Task: estimate the r2SCAN+D3(BJ) result for BaScCuTe3 in P2_1/m, No. 11.
Answer: theoretical widest gap near the Fermi level 0.344 eV and theoretical gap between filled and empty levels 0.344 eV